Computed values

- tetragonal Tl2Ba2CaCu2O8 [I4/mmm]: r²SCANh m_spin(Cu) 0.60 μB